α-quartz SiO2, point defect Os_{Si}, most stable configuration of each charge state / DD-r²SCAN (remark: the spin is unsure; not checked against measurements) / minimum principal component of the elastic dipole tensor for q = 0 (positive = expansive) -2.3 eV / second-largest principal component of the elastic dipole tensor for charge state 0 (positive if the defect expands the lattice) 3.4 eV / largest principal value of the elastic dipole tensor in charge state 0 (positive for lattice expansion) 5.3 eV
HF-mediated Si–N bond scission in aqueous solution at a Si(OH)-NH vertex of the Si4(NH)6 cage (silicon nitride cluster model, H on the other vertices), 3 additional explicit water molecules, 1 M etchant, associative mechanism / ωB97M-V/C-PCM//B3LYP-D4 (remark: this method missed its lab check; the change with temperature is unreliable; ωB97M-V's Si-N barriers are far below those from measured etch rates) / log10 of the Eyring rate constant per bond (s⁻¹) at 80 °C and 1 M etchant 8.0
second TS of NH3-promoted hydrolytic Ge–Si bond scission in aqueous GeH2(SiH3)-SiH3 (a molecular model of SiGe), 3 further explicit waters, etchant at 1 mol/L, direct path with no adduct; at this point: H transfer / B3LYP-D4/C-PCM / Ge-Si bond distance (bond to the leaving group) 4.169 Å / imaginary frequency (absolute value) 1158 cm-1
a free-standing (011) film of 8 cation layers cut from polar orthorhombic (Pca21) ZrO2, polar axis c, with 1 × (NH2⁻ added on the positive face and H⁺ added on the negative face) per 38 Å² cell / LDA on r²SCAN+rVV10 geometries (remark: not checked against measurements) / specific surface energy (mean of both faces, relative to the crystal and free NH3 at 0 K) 1.4 J/m^2 / E_rel w.r.t. monoclinic P21/c bulk and NH3(g) at 0 K 438.8 meV per cation / relative energy of the parent bulk polymorph, referenced to bulk monoclinic P21/c 40.1 meV per cation
bare Ir(111), reaction B2H6 → H* + B2H5* (dissociative adsorption), 1.02 nm² cell / rev-vdW-DF2//r²SCAN+rVV10 (remark: not checked against measurements; other bonds change too) / ΔE_rxn from the separated reactants to the product -2.66 eV
CH3C(C)CH adsorbed on Al/Sc-terminated Al3Sc(111) / optB88-vdW//rev-vdW-DF2 (remark: the same calculation in rev-vdW-DF2 missed its lab check) / formation energy referenced to gas-phase CH4 and H2 3.90 eV
amorphous In-Ga oxide (In:Ga = 1:5), In atom (neighbours O at 2.11, 2.16, 2.18, 2.20, 2.33 and 2.40 Å; nearest metal Ga at 3.17 Å; 6.76 Å from the defect) at an O vacancy holding one H (charge 0; as H on metal; the missing O was bonded to 3 Ga; nearest metals Ga at 1.8 Å, Ga at 2.1 Å, Ga at 2.3 Å, Ga at 3.2 Å and Ga at 3.3 Å) / LAK on r²SCAN geometries (remark: a learned potential made the glass; it may ionize in a larger cell; this form is never the stable one in HSE06) / N_s↑ − N_s↓ in the atom's PAW sphere 0.001 electrons / spin-up minus spin-down p occupancy of the atom's PAW sphere 0.000 electrons / d-projected spin population within the atomic PAW sphere 0.000 electrons
formation of cyclo[C(CH2CH3)CH2CH2CHCH]* and H* from cyclo[C(CH2CH3)CH2CH2CH2CH]* on the Rh(211) facet / r²SCAN+rVV10//rev-vdW-DF2 (remark: the same calculation in rev-vdW-DF2 missed its lab check; the slab's lower magnetic state isn't used) / activation energy (E_a) relative to the adsorbed reactant state 0.30 eV / transition-state level on the energy profile, with the gas-phase reactant as zero -2.09 eV